CuCdGaS3 [P-4] / r2SCAN / cell volume per atom: 20.7 Å³ per atom
HgBeSe2 [P-4m2] / r2SCAN / electronic dielectric permittivity ε_el (r2SCAN meta-GGA): 8.07